Computed values

With LDA, we obtain for rhombohedral ordered GaP0.5Sb0.5 [R3m, no. 160] a D(E) averaged from about 0.2 eV below to about 0.2 eV above EF of 0.044 states/eV per atom.